Relaxed structures from a DFT study of SiH3(NiPr2) adsorbed on fluorinated anatase TiO2(101), with 5.2 terminal F and 5.2 bridging F per nm²

They can include metastable forms and reference structures, such as a clean host or a free molecule. Learned potentials proposed many of the starting structures, and made any amorphous part.

A slab (C6F24H17NO84SiTi48), relaxed in r2SCAN+rVV10 with the first 42 atoms held:
181
Lattice="11.3252 0 0 0 10.2475 0 0 0 36" pbc="T T F"
F 3.767 3.546 5.002
F 7.538 3.544 5.002
F 11.314 3.545 5
F 1.879 8.669 5.002
F 5.65 8.667 5.001
F 9.429 8.669 5.001
F 3.764 1.224 6.089
F 7.542 1.224 6.09
F 11.317 1.224 6.089
F 1.877 6.347 6.089
F 5.652 6.347 6.089
F 9.429 6.348 6.089
Ti 3.766 3.128 6.697
Ti 7.542 3.128 6.697
Ti 11.317 3.127 6.695
Ti 1.878 8.25 6.697
Ti 5.652 8.25 6.696
Ti 9.428 8.251 6.696
O 1.878 3.411 6.979
O 5.653 3.412 6.982
O 9.428 3.411 6.98
O 3.765 8.535 6.982
O 7.541 8.535 6.98
O 11.316 8.536 6.98
O 3.765 4.921 7.495
O 7.541 4.921 7.494
O 11.316 4.92 7.494
O 1.878 10.044 7.495
O 5.653 10.044 7.493
O 9.428 10.045 7.494
Ti 3.766 0.142 7.724
Ti 7.541 0.141 7.724
Ti 11.317 0.142 7.724
Ti 1.879 5.265 7.725
Ti 5.654 5.265 7.725
Ti 9.43 5.266 7.725
O 3.767 1.957 8.402
O 7.542 1.957 8.403
O 11.316 1.958 8.403
O 1.879 7.081 8.402
O 5.655 7.081 8.403
O 9.43 7.081 8.403
O 1.878 4.924 9.57
O 5.653 4.924 9.57
O 9.429 4.924 9.57
O 3.767 10.048 9.57
O 7.541 10.048 9.57
O 11.316 10.048 9.57
Ti 3.766 1.677 10.265
Ti 7.541 1.677 10.265
Ti 11.316 1.677 10.265
Ti 1.879 6.802 10.265
Ti 5.654 6.802 10.265
Ti 9.429 6.801 10.266
O 1.879 2.022 10.465
O 5.654 2.022 10.465
O 9.429 2.022 10.466
O 3.767 7.146 10.465
O 7.542 7.146 10.466
O 11.317 7.146 10.466
O 3.766 3.507 11.033
O 7.541 3.507 11.033
O 11.316 3.507 11.034
O 1.879 8.631 11.033
O 5.654 8.631 11.034
O 9.429 8.632 11.034
Ti 1.878 3.857 11.217
Ti 5.654 3.857 11.216
Ti 9.429 3.857 11.218
Ti 3.767 8.981 11.217
Ti 7.542 8.982 11.216
Ti 11.317 8.981 11.218
O 3.766 0.59 11.909
O 7.541 0.59 11.909
O 11.316 0.59 11.909
O 1.879 5.714 11.908
O 5.655 5.713 11.909
O 9.43 5.713 11.909
O 1.879 3.556 13.101
O 5.654 3.555 13.101
O 9.427 3.556 13.101
O 3.767 8.68 13.101
O 7.542 8.68 13.101
O 11.317 8.68 13.101
Ti 3.765 0.288 13.775
Ti 7.542 0.289 13.775
Ti 11.315 0.287 13.774
Ti 1.879 5.413 13.774
Ti 5.655 5.413 13.773
Ti 9.43 5.412 13.774
O 1.878 0.64 13.976
O 5.653 0.64 13.976
O 9.428 0.64 13.974
O 3.767 5.764 13.973
O 7.542 5.764 13.974
O 11.317 5.764 13.974
O 11.316 2.122 14.549
O 5.655 7.245 14.55
O 9.43 7.245 14.55
O 3.766 2.121 14.551
O 7.541 2.122 14.552
O 1.88 7.245 14.55
Ti 1.877 2.465 14.738
Ti 5.653 2.465 14.738
Ti 9.429 2.464 14.743
Ti 3.767 7.588 14.74
Ti 7.543 7.589 14.737
Ti 11.317 7.587 14.743
O 1.88 4.351 15.434
O 5.654 4.351 15.433
O 9.433 4.35 15.434
O 3.765 9.472 15.435
O 7.542 9.474 15.434
O 11.312 9.474 15.436
O 1.874 2.195 16.617
O 5.653 2.197 16.621
O 9.429 2.195 16.62
O 3.768 7.316 16.619
O 7.543 7.318 16.617
O 11.319 7.317 16.619
Ti 1.879 4.036 17.259
Ti 5.655 4.039 17.258
Ti 9.433 4.034 17.259
Ti 3.764 9.157 17.261
Ti 7.543 9.16 17.261
Ti 11.312 9.153 17.261
O 3.768 4.374 17.512
O 7.543 4.374 17.507
O 11.319 4.368 17.517
O 1.876 9.493 17.512
O 5.653 9.496 17.512
O 9.428 9.493 17.52
O 3.764 0.759 18.029
O 7.54 0.759 18.036
O 11.313 0.759 18.038
O 1.88 5.882 18.041
O 5.655 5.882 18.039
O 9.434 5.883 18.033
Ti 1.875 1.042 18.301
Ti 5.652 1.042 18.299
Ti 9.429 1.044 18.321
Ti 3.767 6.168 18.31
Ti 7.546 6.17 18.297
Ti 11.318 6.164 18.324
F 1.894 2.946 18.915
F 9.422 2.949 18.919
F 5.655 2.952 18.92
F 3.765 8.069 18.918
F 7.536 8.069 18.914
F 11.317 8.064 18.92
F 1.877 0.632 20.014
F 5.636 0.639 20.015
F 9.421 0.637 20.027
F 3.776 5.746 20.023
F 11.319 5.737 20.026
F 7.554 5.751 20.009
H 4.264 2.832 21.155
H 5.537 4.542 21.274
H 6.61 2.31 21.547
H 1.815 2.683 21.539
H 7.806 3.611 21.479
H 2.406 4.342 21.751
H 3.35 0.718 21.972
C 6.993 3.186 22.07
C 3.872 2.797 22.177
C 2.438 3.331 22.157
C 5.896 4.242 22.267
H 7.272 5.877 22.395
H 4.947 0.979 22.688
C 3.921 1.345 22.657
H 7.389 2.869 23.038
N 4.745 3.674 22.97
C 6.441 5.475 22.97
H 5.678 6.25 23.059
H 2.014 3.341 23.164
H 3.481 1.247 23.651
H 6.82 5.237 23.968
Si 4.515 3.907 24.681
H 4.214 5.321 25.011
H 3.383 3.06 25.11
H 5.734 3.512 25.433

A slab (C6F24H17NO84SiTi48), relaxed in r2SCAN+rVV10 with the first 42 atoms held:
181
Lattice="11.3252 0 0 0 10.2475 0 0 0 36" pbc="T T F"
F 3.767 3.546 5.002
F 7.538 3.544 5.002
F 11.314 3.545 5
F 1.879 8.669 5.002
F 5.65 8.667 5.001
F 9.429 8.669 5.001
F 3.764 1.224 6.089
F 7.542 1.224 6.09
F 11.317 1.224 6.089
F 1.877 6.347 6.089
F 5.652 6.347 6.089
F 9.429 6.348 6.089
Ti 3.766 3.128 6.697
Ti 7.542 3.128 6.697
Ti 11.317 3.127 6.695
Ti 1.878 8.25 6.697
Ti 5.652 8.25 6.696
Ti 9.428 8.251 6.696
O 1.878 3.411 6.979
O 5.653 3.412 6.982
O 9.428 3.411 6.98
O 3.765 8.535 6.982
O 7.541 8.535 6.98
O 11.316 8.536 6.98
O 3.765 4.921 7.495
O 7.541 4.921 7.494
O 11.316 4.92 7.494
O 1.878 10.044 7.495
O 5.653 10.044 7.493
O 9.428 10.045 7.494
Ti 3.766 0.142 7.724
Ti 7.541 0.141 7.724
Ti 11.317 0.142 7.724
Ti 1.879 5.265 7.725
Ti 5.654 5.265 7.725
Ti 9.43 5.266 7.725
O 3.767 1.957 8.402
O 7.542 1.957 8.403
O 11.316 1.958 8.403
O 1.879 7.081 8.402
O 5.655 7.081 8.403
O 9.43 7.081 8.403
O 1.878 4.924 9.57
O 5.653 4.924 9.57
O 9.429 4.924 9.57
O 3.767 10.048 9.57
O 7.541 10.047 9.57
O 11.316 10.048 9.57
Ti 3.766 1.677 10.265
Ti 7.542 1.677 10.265
Ti 11.316 1.677 10.265
Ti 1.879 6.801 10.265
Ti 5.655 6.8 10.265
Ti 9.43 6.8 10.266
O 1.879 2.022 10.465
O 5.654 2.022 10.466
O 9.429 2.022 10.466
O 3.767 7.145 10.465
O 7.542 7.145 10.466
O 11.317 7.145 10.466
O 3.766 3.507 11.032
O 7.541 3.507 11.033
O 11.316 3.507 11.033
O 1.879 8.631 11.033
O 5.654 8.631 11.033
O 9.429 8.631 11.033
Ti 1.878 3.857 11.216
Ti 5.654 3.856 11.217
Ti 9.429 3.856 11.218
Ti 3.767 8.98 11.216
Ti 7.542 8.981 11.216
Ti 11.317 8.98 11.218
O 3.766 0.59 11.908
O 7.541 0.589 11.909
O 11.316 0.589 11.909
O 1.88 5.713 11.909
O 5.655 5.713 11.909
O 9.43 5.713 11.909
O 1.879 3.555 13.1
O 5.653 3.555 13.101
O 9.428 3.555 13.101
O 3.767 8.679 13.1
O 7.543 8.678 13.101
O 11.318 8.679 13.101
Ti 3.765 0.288 13.772
Ti 7.542 0.288 13.774
Ti 11.316 0.286 13.774
Ti 1.879 5.412 13.774
Ti 5.656 5.41 13.774
Ti 9.431 5.41 13.775
O 1.878 0.639 13.974
O 5.653 0.639 13.974
O 9.429 0.638 13.975
O 3.768 5.762 13.975
O 7.543 5.762 13.976
O 11.317 5.763 13.974
O 3.766 2.121 14.55
O 7.541 2.12 14.549
O 11.316 2.121 14.549
O 1.88 7.244 14.549
O 5.656 7.244 14.55
O 9.43 7.245 14.55
Ti 1.877 2.464 14.737
Ti 5.653 2.462 14.739
Ti 9.429 2.462 14.743
Ti 3.768 7.586 14.737
Ti 7.544 7.588 14.737
Ti 11.317 7.587 14.743
O 1.878 4.349 15.433
O 5.657 4.347 15.434
O 9.434 4.347 15.435
O 3.764 9.473 15.432
O 7.54 9.473 15.434
O 11.315 9.473 15.435
O 1.876 2.193 16.617
O 5.654 2.191 16.618
O 9.427 2.191 16.619
O 3.768 7.316 16.617
O 7.546 7.318 16.618
O 11.32 7.317 16.62
Ti 1.877 4.035 17.26
Ti 5.658 4.03 17.259
Ti 9.434 4.027 17.261
Ti 3.764 9.159 17.256
Ti 7.54 9.159 17.26
Ti 11.313 9.156 17.261
O 3.769 4.37 17.507
O 7.545 4.367 17.511
O 11.319 4.367 17.518
O 1.877 9.495 17.514
O 5.651 9.495 17.512
O 9.426 9.491 17.518
O 3.765 0.758 18.033
O 7.539 0.756 18.043
O 11.313 0.757 18.038
O 1.881 5.88 18.04
O 5.659 5.88 18.03
O 9.434 5.88 18.033
Ti 1.876 1.047 18.301
Ti 5.652 1.041 18.311
Ti 9.428 1.038 18.325
Ti 3.768 6.16 18.299
Ti 7.546 6.165 18.297
Ti 11.316 6.165 18.32
F 1.887 2.948 18.913
F 5.655 2.941 18.918
F 9.429 2.938 18.92
F 3.766 8.067 18.915
F 7.525 8.068 18.917
F 11.319 8.069 18.92
F 1.879 0.644 20.016
F 5.636 0.614 20.022
F 9.423 0.61 20.027
F 3.792 5.75 20.014
F 7.552 5.757 20.011
F 11.319 5.755 20.026
H 4.357 8.777 21.168
H 5.581 7.031 21.281
H 1.902 8.856 21.291
H 2.477 7.198 21.561
H 7.846 7.933 21.694
H 6.651 9.234 21.699
H 3.344 0.579 22.02
C 2.457 8.208 21.97
C 3.878 8.747 22.15
C 6.988 8.342 22.229
C 5.879 7.284 22.307
H 7.238 5.635 22.437
C 3.873 10.169 22.712
H 4.891 0.294 22.834
H 1.924 8.188 22.923
H 5.606 5.242 22.986
C 6.375 6.015 22.981
N 4.687 7.827 22.961
H 7.303 8.629 23.235
H 3.363 10.212 23.676
H 6.694 6.203 24.01
Si 4.317 7.488 24.628
H 3.987 6.058 24.842
H 3.155 8.315 25.012
H 5.471 7.825 25.503

A slab (C6F24H17NO84SiTi48), relaxed in r2SCAN+rVV10 with the first 42 atoms held:
181
Lattice="11.3252 0 0 0 10.2475 0 0 0 36" pbc="T T F"
F 3.767 3.546 5.002
F 7.538 3.544 5.002
F 11.314 3.545 5
F 1.879 8.669 5.002
F 5.65 8.667 5.001
F 9.429 8.669 5.001
F 3.764 1.224 6.089
F 7.542 1.224 6.09
F 11.317 1.224 6.089
F 1.877 6.347 6.089
F 5.652 6.347 6.089
F 9.429 6.348 6.089
Ti 3.766 3.128 6.697
Ti 7.542 3.128 6.697
Ti 11.317 3.127 6.695
Ti 1.878 8.25 6.697
Ti 5.652 8.25 6.696
Ti 9.428 8.251 6.696
O 1.878 3.411 6.979
O 5.653 3.412 6.982
O 9.428 3.411 6.98
O 3.765 8.535 6.982
O 7.541 8.535 6.98
O 11.316 8.536 6.98
O 3.765 4.921 7.495
O 7.541 4.921 7.494
O 11.316 4.92 7.494
O 1.878 10.044 7.495
O 5.653 10.044 7.493
O 9.428 10.045 7.494
Ti 3.766 0.142 7.724
Ti 7.541 0.141 7.724
Ti 11.317 0.142 7.724
Ti 1.879 5.265 7.725
Ti 5.654 5.265 7.725
Ti 9.43 5.266 7.725
O 3.767 1.957 8.402
O 7.542 1.957 8.403
O 11.316 1.958 8.403
O 1.879 7.081 8.402
O 5.655 7.081 8.403
O 9.43 7.081 8.403
O 1.878 4.924 9.57
O 5.654 4.924 9.57
O 9.429 4.924 9.57
O 3.766 10.048 9.57
O 7.54 10.048 9.57
O 11.316 10.048 9.57
Ti 3.767 1.677 10.265
Ti 7.542 1.677 10.265
Ti 11.316 1.678 10.265
Ti 1.879 6.802 10.265
Ti 5.654 6.801 10.265
Ti 9.429 6.801 10.266
O 1.879 2.022 10.465
O 5.654 2.022 10.466
O 9.429 2.022 10.466
O 3.766 7.146 10.465
O 7.542 7.146 10.466
O 11.316 7.146 10.465
O 3.767 3.507 11.033
O 7.542 3.507 11.033
O 11.317 3.507 11.033
O 1.879 8.632 11.033
O 5.654 8.631 11.034
O 9.429 8.631 11.034
Ti 1.879 3.856 11.216
Ti 5.655 3.857 11.217
Ti 9.429 3.857 11.218
Ti 3.766 8.981 11.217
Ti 7.542 8.981 11.218
Ti 11.316 8.981 11.216
O 3.768 0.59 11.909
O 7.542 0.59 11.909
O 11.317 0.59 11.909
O 1.879 5.714 11.908
O 5.654 5.713 11.909
O 9.429 5.713 11.909
O 1.88 3.556 13.1
O 5.655 3.556 13.101
O 9.43 3.556 13.102
O 3.766 8.679 13.101
O 7.541 8.68 13.102
O 11.316 8.68 13.1
Ti 3.768 0.288 13.774
Ti 7.543 0.287 13.774
Ti 11.317 0.289 13.774
Ti 1.878 5.413 13.773
Ti 5.654 5.413 13.774
Ti 9.428 5.411 13.774
O 1.88 0.64 13.975
O 5.655 0.64 13.976
O 9.43 0.64 13.975
O 3.766 5.764 13.974
O 7.541 5.763 13.975
O 11.316 5.764 13.974
O 5.654 7.245 14.55
O 9.429 7.245 14.55
O 3.768 2.121 14.551
O 7.543 2.122 14.551
O 11.317 2.122 14.55
O 1.878 7.245 14.55
Ti 1.88 2.463 14.737
Ti 5.656 2.465 14.738
Ti 9.43 2.464 14.744
Ti 3.766 7.587 14.74
Ti 7.541 7.587 14.744
Ti 11.315 7.589 14.737
O 1.877 4.351 15.432
O 5.653 4.351 15.435
O 9.427 4.351 15.435
O 3.769 9.472 15.434
O 7.546 9.473 15.436
O 11.316 9.474 15.433
O 1.879 2.195 16.618
O 5.659 2.196 16.619
O 9.431 2.196 16.621
O 3.767 7.316 16.619
O 7.54 7.316 16.62
O 11.313 7.319 16.617
Ti 1.876 4.038 17.256
Ti 5.653 4.038 17.261
Ti 9.426 4.034 17.261
Ti 3.771 9.156 17.26
Ti 7.547 9.153 17.261
Ti 11.315 9.161 17.261
O 3.764 4.374 17.512
O 7.539 4.369 17.518
O 11.315 4.373 17.514
O 1.881 9.495 17.508
O 5.658 9.493 17.511
O 9.431 9.494 17.518
O 3.771 0.758 18.029
O 7.546 0.759 18.035
O 11.319 0.758 18.039
O 1.877 5.883 18.033
O 5.651 5.882 18.043
O 9.426 5.883 18.039
Ti 1.882 1.039 18.299
Ti 5.659 1.043 18.297
Ti 9.43 1.044 18.321
Ti 3.764 6.167 18.311
Ti 7.54 6.163 18.326
Ti 11.313 6.173 18.301
F 1.881 2.946 18.915
F 5.638 2.947 18.917
F 9.433 2.948 18.921
F 3.768 8.067 18.919
F 7.542 8.064 18.921
F 11.324 8.074 18.913
F 1.903 0.631 20.014
F 5.661 0.636 20.012
F 9.434 0.635 20.027
F 3.747 5.74 20.022
F 7.535 5.737 20.027
F 11.317 5.77 20.016
H 2.446 3.669 21.172
H 3.673 1.925 21.276
H 11.316 3.742 21.291
H 0.568 2.083 21.552
H 5.936 2.82 21.702
H 4.743 4.123 21.718
C 0.546 3.09 21.967
H 1.425 5.71 22.037
C 5.078 3.227 22.239
C 1.965 3.631 22.153
C 3.967 2.169 22.305
H 5.323 0.517 22.426
C 1.956 5.05 22.724
H 2.972 5.425 22.849
H 0.011 3.063 22.919
H 3.689 0.122 22.966
C 4.459 0.894 22.971
N 2.775 2.708 22.96
H 5.392 3.503 23.249
H 1.445 5.086 23.688
H 4.776 1.073 24.002
Si 2.4 2.358 24.624
H 2.069 0.926 24.828
H 1.239 3.182 25.012
H 3.553 2.688 25.503

A slab (C6F24H17NO84SiTi48), relaxed in r2SCAN+rVV10 with the first 42 atoms held:
181
Lattice="11.3252 0 0 0 10.2475 0 0 0 36" pbc="T T F"
F 3.767 3.546 5.002
F 7.538 3.544 5.002
F 11.314 3.545 5
F 1.879 8.669 5.002
F 5.65 8.667 5.001
F 9.429 8.669 5.001
F 3.764 1.224 6.089
F 7.542 1.224 6.09
F 11.317 1.224 6.089
F 1.877 6.347 6.089
F 5.652 6.347 6.089
F 9.429 6.348 6.089
Ti 3.766 3.128 6.697
Ti 7.542 3.128 6.697
Ti 11.317 3.127 6.695
Ti 1.878 8.25 6.697
Ti 5.652 8.25 6.696
Ti 9.428 8.251 6.696
O 1.878 3.411 6.979
O 5.653 3.412 6.982
O 9.428 3.411 6.98
O 3.765 8.535 6.982
O 7.541 8.535 6.98
O 11.316 8.536 6.98
O 3.765 4.921 7.495
O 7.541 4.921 7.494
O 11.316 4.92 7.494
O 1.878 10.044 7.495
O 5.653 10.044 7.493
O 9.428 10.045 7.494
Ti 3.766 0.142 7.724
Ti 7.541 0.141 7.724
Ti 11.317 0.142 7.724
Ti 1.879 5.265 7.725
Ti 5.654 5.265 7.725
Ti 9.43 5.266 7.725
O 3.767 1.957 8.402
O 7.542 1.957 8.403
O 11.316 1.958 8.403
O 1.879 7.081 8.402
O 5.655 7.081 8.403
O 9.43 7.081 8.403
O 1.878 4.924 9.569
O 5.653 4.924 9.57
O 9.428 4.924 9.57
O 3.767 10.048 9.57
O 7.54 10.048 9.57
O 11.316 10.048 9.569
Ti 3.766 1.677 10.265
Ti 7.541 1.676 10.265
Ti 11.316 1.677 10.265
Ti 1.879 6.801 10.265
Ti 5.654 6.801 10.265
Ti 9.429 6.801 10.265
O 1.879 2.022 10.465
O 5.654 2.022 10.466
O 9.428 2.021 10.467
O 3.767 7.146 10.465
O 7.542 7.146 10.466
O 11.316 7.146 10.466
O 3.766 3.507 11.032
O 7.541 3.507 11.032
O 11.316 3.507 11.033
O 1.879 8.631 11.032
O 5.654 8.631 11.034
O 9.429 8.631 11.033
Ti 1.879 3.856 11.217
Ti 5.654 3.857 11.218
Ti 9.428 3.856 11.217
Ti 3.767 8.98 11.218
Ti 7.541 8.98 11.219
Ti 11.317 8.981 11.216
O 3.766 0.59 11.909
O 7.54 0.589 11.909
O 11.316 0.589 11.908
O 1.879 5.714 11.908
O 5.655 5.713 11.909
O 9.429 5.714 11.909
O 1.878 3.556 13.1
O 5.653 3.556 13.101
O 9.428 3.556 13.1
O 3.766 8.679 13.1
O 7.542 8.679 13.102
O 11.316 8.679 13.1
Ti 3.766 0.287 13.774
Ti 7.54 0.286 13.775
Ti 11.316 0.289 13.774
Ti 1.879 5.413 13.773
Ti 5.654 5.412 13.774
Ti 9.429 5.413 13.773
O 1.879 0.64 13.975
O 5.653 0.639 13.976
O 9.428 0.638 13.975
O 3.767 5.762 13.974
O 7.542 5.763 13.975
O 11.316 5.765 13.973
O 7.541 2.122 14.546
O 11.315 2.121 14.548
O 1.879 7.245 14.549
O 5.654 7.245 14.549
O 3.766 2.122 14.551
O 9.429 7.245 14.552
Ti 1.879 2.464 14.74
Ti 5.654 2.464 14.742
Ti 9.427 2.462 14.738
Ti 3.767 7.586 14.743
Ti 7.541 7.587 14.745
Ti 11.317 7.589 14.738
O 9.432 4.349 15.433
O 1.878 4.352 15.432
O 5.658 4.351 15.435
O 3.768 9.471 15.434
O 7.538 9.473 15.438
O 11.316 9.473 15.432
O 1.875 2.197 16.616
O 5.658 2.195 16.619
O 9.422 2.192 16.616
O 3.769 7.314 16.619
O 7.538 7.316 16.622
O 11.319 7.319 16.618
Ti 1.881 4.037 17.258
Ti 5.654 4.036 17.261
Ti 9.431 4.038 17.257
Ti 3.766 9.153 17.26
Ti 7.537 9.152 17.263
Ti 11.318 9.164 17.26
O 3.767 4.38 17.505
O 7.543 4.364 17.523
O 11.32 4.375 17.516
O 1.88 9.493 17.51
O 5.653 9.492 17.518
O 9.426 9.497 17.508
O 3.765 0.758 18.025
O 7.538 0.757 18.047
O 11.318 0.759 18.031
O 1.878 5.883 18.046
O 9.429 5.883 18.023
O 5.659 5.88 18.053
Ti 1.884 1.041 18.309
Ti 5.65 1.043 18.311
Ti 9.426 1.04 18.3
Ti 3.767 6.164 18.325
Ti 7.544 6.161 18.325
Ti 11.317 6.175 18.302
F 1.899 2.945 18.912
F 5.629 2.947 18.914
F 9.46 2.946 18.912
F 3.765 8.066 18.919
F 7.546 8.062 18.923
F 11.314 8.08 18.912
F 1.877 0.623 20.016
F 5.626 0.637 20.022
F 9.438 0.626 20.015
F 3.759 5.737 20.026
F 7.578 5.731 20.03
F 11.284 5.785 20.021
H 7.593 2.736 20.764
H 0.002 2.23 20.896
H 0.694 3.834 21.193
H 9.575 3.929 21.311
C 0.146 3.008 21.644
Si 7.661 2.22 22.146
H 7.302 0.788 22.236
C 10.126 3.514 22.16
H 10.973 0.299 22.374
H 0.763 2.599 22.446
N 9.3 2.428 22.696
H 10.869 5.455 22.728
H 9.395 9.918 22.85
H 6.699 2.991 22.984
C 10.275 0.21 23.204
C 10.308 4.639 23.185
H 9.341 5.021 23.515
C 9.879 1.589 23.744
H 10.744 9.871 23.997
H 10.787 2.09 24.09
H 10.864 4.292 24.059
H 8.014 0.938 24.658
C 8.932 1.461 24.937
H 8.664 2.443 25.329
H 9.408 0.884 25.73

A slab (C6F24H17NO84SiTi48, net moment 1 μB), relaxed in r2SCAN+rVV10 with the first 42 atoms held:
181
Lattice="11.3252 0 0 0 10.2475 0 0 0 36" pbc="T T F"
F 3.767 3.546 5.002
F 7.538 3.544 5.002
F 11.314 3.545 5
F 1.879 8.669 5.002
F 5.65 8.667 5.001
F 9.429 8.669 5.001
F 3.764 1.224 6.089
F 7.542 1.224 6.09
F 11.317 1.224 6.089
F 1.877 6.347 6.089
F 5.652 6.347 6.089
F 9.429 6.348 6.089
Ti 3.766 3.128 6.697
Ti 7.542 3.128 6.697
Ti 11.317 3.127 6.695
Ti 1.878 8.25 6.697
Ti 5.652 8.25 6.696
Ti 9.428 8.251 6.696
O 1.878 3.411 6.979
O 5.653 3.412 6.982
O 9.428 3.411 6.98
O 3.765 8.535 6.982
O 7.541 8.535 6.98
O 11.316 8.536 6.98
O 3.765 4.921 7.495
O 7.541 4.921 7.494
O 11.316 4.92 7.494
O 1.878 10.044 7.495
O 5.653 10.044 7.493
O 9.428 10.045 7.494
Ti 3.766 0.142 7.724
Ti 7.541 0.141 7.724
Ti 11.317 0.142 7.724
Ti 1.879 5.265 7.725
Ti 5.654 5.265 7.725
Ti 9.43 5.266 7.725
O 3.767 1.957 8.402
O 7.542 1.957 8.403
O 11.316 1.958 8.403
O 1.879 7.081 8.402
O 5.655 7.081 8.403
O 9.43 7.081 8.403
O 1.878 4.924 9.57
O 5.653 4.924 9.57
O 9.428 4.924 9.57
O 3.766 10.048 9.571
O 7.54 10.047 9.57
O 11.316 10.048 9.57
Ti 3.765 1.677 10.265
Ti 7.541 1.677 10.265
Ti 11.316 1.677 10.265
Ti 1.878 6.802 10.265
Ti 5.654 6.802 10.265
Ti 9.429 6.801 10.266
O 1.878 2.023 10.464
O 5.653 2.022 10.465
O 9.428 2.022 10.466
O 3.766 7.147 10.464
O 7.541 7.147 10.465
O 11.316 7.147 10.465
O 3.766 3.507 11.035
O 7.541 3.507 11.035
O 11.316 3.507 11.036
O 1.879 8.631 11.035
O 5.654 8.631 11.036
O 9.429 8.631 11.036
Ti 1.878 3.857 11.215
Ti 5.653 3.857 11.215
Ti 9.428 3.857 11.217
Ti 3.766 8.981 11.216
Ti 7.541 8.982 11.215
Ti 11.316 8.981 11.217
O 3.765 0.59 11.91
O 7.54 0.59 11.91
O 11.316 0.59 11.91
O 1.879 5.714 11.909
O 5.654 5.713 11.909
O 9.429 5.713 11.909
O 1.878 3.556 13.102
O 5.653 3.555 13.102
O 9.427 3.555 13.103
O 3.766 8.679 13.103
O 7.541 8.68 13.103
O 11.317 8.679 13.103
Ti 3.764 0.288 13.775
Ti 7.541 0.289 13.775
Ti 11.314 0.287 13.774
Ti 1.878 5.414 13.773
Ti 5.654 5.414 13.772
Ti 9.429 5.412 13.773
O 1.877 0.64 13.975
O 5.652 0.641 13.975
O 9.427 0.641 13.974
O 3.766 5.766 13.972
O 7.542 5.765 13.973
O 11.316 5.765 13.973
O 3.765 2.121 14.555
O 7.54 2.121 14.556
O 11.315 2.121 14.552
O 1.879 7.245 14.554
O 5.654 7.245 14.553
O 9.429 7.245 14.553
Ti 1.876 2.466 14.735
Ti 5.652 2.466 14.735
Ti 9.428 2.465 14.741
Ti 3.766 7.588 14.738
Ti 7.542 7.59 14.735
Ti 11.316 7.588 14.742
O 1.879 4.351 15.434
O 5.652 4.351 15.433
O 9.433 4.35 15.435
O 3.765 9.472 15.436
O 7.541 9.474 15.437
O 11.311 9.474 15.438
O 1.872 2.196 16.62
O 5.652 2.198 16.624
O 9.428 2.196 16.623
O 3.767 7.316 16.623
O 7.542 7.318 16.62
O 11.317 7.317 16.622
Ti 1.878 4.037 17.258
Ti 5.654 4.04 17.256
Ti 9.432 4.033 17.259
Ti 3.762 9.157 17.261
Ti 7.542 9.159 17.262
Ti 11.31 9.152 17.261
O 3.767 4.377 17.511
O 7.542 4.376 17.505
O 11.318 4.369 17.518
O 1.874 9.494 17.512
O 5.651 9.496 17.514
O 9.426 9.494 17.522
O 3.762 0.759 18.029
O 7.538 0.759 18.039
O 11.312 0.759 18.04
O 1.879 5.882 18.044
O 5.654 5.882 18.042
O 9.433 5.883 18.037
Ti 1.873 1.043 18.294
Ti 5.651 1.044 18.293
Ti 9.428 1.045 18.318
Ti 3.765 6.17 18.306
Ti 7.545 6.171 18.292
Ti 11.316 6.165 18.323
F 1.896 2.948 18.917
F 5.652 2.957 18.923
F 9.419 2.951 18.923
F 3.763 8.069 18.922
F 7.534 8.069 18.918
F 11.316 8.064 18.924
F 1.877 0.64 20.013
F 9.419 0.643 20.029
F 5.632 0.652 20.016
F 3.774 5.745 20.024
F 7.551 5.748 20.008
F 11.32 5.738 20.028
H 4.227 2.821 21.108
H 5.503 4.527 21.221
H 6.596 2.314 21.538
H 1.779 2.678 21.503
H 7.777 3.628 21.468
H 2.369 4.338 21.695
H 3.319 0.717 21.941
C 3.834 2.794 22.128
C 6.963 3.199 22.055
C 2.402 3.332 22.113
C 5.857 4.251 22.22
H 7.205 5.906 22.338
C 3.887 1.347 22.626
H 4.913 0.983 22.66
N 4.705 3.674 22.919
C 6.375 5.501 22.913
H 7.351 2.902 23.032
H 5.6 6.266 22.981
H 1.982 3.35 23.121
H 3.443 1.256 23.618
H 6.749 5.283 23.917
Si 4.457 3.929 24.634
H 4.119 5.342 24.923
H 3.347 3.06 25.071
H 5.69 3.575 25.38
